r2SCAN ΔSCF on r2SCAN+rVV10 geometries gives a Si atom (in C3H9Si; bonded to 3 C, and to O of the surface) of reacted SiMe3Cl (split into C3H9Si (on O) and Cl (on Zr)) on hydroxylated monoclinic ZrO2(-111), with 4.5 bridging OH per nm² (coverage 0.75 per nm²) (remark: its lab check passed, but had no case like this; other products may be lower) a core-level Si 2p3/2 binding energy (from the vacuum level of the adsorbate-free surface, calibrated to one measured line) of 106.00 eV.

PBEsol predicts that NaCl-type GaN with 8.33% Ca and 8.33% Si substitution on the cation sublattice (fully relaxed Ga₄₀Ca₄Si₄N₄₈ supercell, one special quasi-random structure) (remark: not checked against measurements) has a lattice constant a of 4.270 Å.

optB88-vdW//r2SCAN+rVV10 gives the reaction BuSH → SBu* + H* (by S-H scission; BuSH = butanethiol) on bare Pt(111) (1.07 nm² cell) (remark: not checked against measurements; its electronic state is in doubt) a reaction energy (from the separated reactants to the adsorbed products) of -2.22 eV.

r2SCAN predicts that the face-centred cubic Cu(111) / S / face-centred cubic Cu(111) stack with S at 12 × 10¹⁴ cm⁻² (stacking from bottom to top, close-packed rows parallel, leads aligned) (remark: an idealized interface) has a net Bader charge per area of the S of -9.3 e/nm².

rev-vdW-DF2 predicts that the splitting of surface-bound SiOC(CH₃)(CHC(CH₃)(O)) into surface-bound acac and one Si adatom on the (111) face of Ir (acac: acetylacetonate) (remark: not checked against measurements) has a reaction energy (each species adsorbed separately) of 0.27 eV.

r2SCAN predicts that an O dangling bond (backed by one Si) with added H near the interface of SiO2 on Si(001) (model 2) (3.8 Å deep in a-SiO₂, measured from interface 2) (remark: one site in one model; its depth differs with its charge; a lower structure may be missing; the same calculation in HSE06 missed its lab check) has a passivation reaction energy (negative if exothermic) exchanging atoms with H2 molecules (Fermi level at mid-gap of Si) of -2.05 eV.

r2SCAN+rVV10 predicts that a free-standing (101) film of 7 cation layers cut from polar orthorhombic (Pca21) Hf0.5Zr0.5O2 (polar axis c, Hf and Zr in alternate planes, bare) (remark: not checked against measurements; the k-mesh can miss a band edge) has an ionisation energy (polarization's positive face) of 4.76 eV, an ionisation energy (polarization's negative face) of 6.67 eV, an electron affinity (polarization's positive face) of 1.83 eV, an electron affinity (polarization's negative face) of 3.74 eV and a computed band gap (counting any surface states) of 2.9 eV.

HSE06 (relaxed in HSE06) gives O interstitial in amorphous In-Ga-Zn-O (In:Ga:Zn = 10:1:1) (at a site where it rests at charge 0 as a peroxide ion, with O bonded to Ga at 1.86 Å, In at 2.40 Å, and O bonded to Zn at 2.19 Å, In at 2.20 Å, In at 2.22 Å, Fermi level at the conduction band minimum, against ½O2) (remark: a learned potential made the glass; not checked against measurements, and a related check on crystals missed; one site in one model) a formation energy (charge 0) of 0.97 eV, a formation energy (charge -1) of -0.11 eV and a formation energy (charge -2) of -0.90 eV.

PBEsol (partly with r2SCAN force constants) + T-matrix and Boltzmann transport gives a N-for-O substitution (NO) in ZnO (charge state -1, free-carrier scattering neglected, defect concentration 1 × 10²⁰ cm⁻³) (remark: the same calculation in r2SCAN missed its lab check on dopants that give free carriers; the defect's scattering is probably a little low; the longest shear waves are probably too slow) a mean phonon-defect scattering rate from the force-constant change alone (0.5 THz) of 0.0039 ns⁻¹ and a mean phonon-defect scattering rate from the force-constant change alone (1 THz) of 0.063 ns⁻¹.

r2SCAN+rVV10 gives the ligand transfer F* + AlCl(CH3)2 → Cl* + AlF(CH3)2, which hands Cl to a top Al atom (originally bonded to 2 O and 2 F) on amorphous Al₂O₃ with 7.2 F/nm² (simulation cell with a 1.11 nm² cross-section parallel to the surface) (remark: this method missed its lab check on barriers; a higher saddle may lie on the way; one patch of a glass that a learned potential made; the surface is metastable, as it has a lower form) an activation barrier (from the adsorbed state) of 0.80 eV, a transition-state energy (relative to the separated reactants) of -1.18 eV, a reverse barrier (from the adsorbed products) of 0.07 eV and an overall barrier (largest rise from any state to a later one, desorption included) of 2.00 eV.

optB88-vdW//rev-vdW-DF2 predicts that cyclo[C(C(C)(CH₃))CHCHC(CH₂)CHCH]_ad → cyclo[C(C(C)(CH₃))CHCHC(CH)CHCH]_ad + H_ad on the (10-11) surface of Ru (remark: not checked against measurements) has a reaction energy (each species adsorbed separately) of 0.02 eV.

harmonic transition-state theory on rev-vdW-DF2 gives the reaction Cu(vtms)* → Cu* + vtms* on Al-terminated θ-CuAl2(001) (vtms: vinyltrimethylsilane, SiC5H12) (remark: this method missed its lab check on barriers; the saddle has no imaginary mode on a rigid slab; the surface itself rearranges) a log10 of the forward rate constant in s⁻¹ (200 °C) of 8.6, a log10 of the forward rate constant in s⁻¹ (300 °C) of 9.1 and a log10 of the forward rate constant in s⁻¹ (400 °C) of 9.5.